Calculated properties

Calculations on Ga2SiS in I-42d, no. 122 with PET-OMAD-S+D3(BJ) (machine-learned potential) yield an average volume per atom of 20.7 A^3/atom.